* low-density a-InGaZnO₄ model with ρ = 5.24 g·cm⁻³, O atom (bonded to 1 In, 1 Ga and 1 Zn; 3.10 Å from the defect) at interstitial H (charge +1; as a hydroxyl; nearest metals In at 2.6 Å, In at 2.7 Å, Ga at 3.0 Å, Ga at 3.1 Å and Zn at 3.1 Å): r2SCAN (remark: such values missed their lab check; a learned potential made the glass) ¹⁷O C_Q 6.16 MHz, asymmetry parameter of the nuclear quadrupole interaction 0.10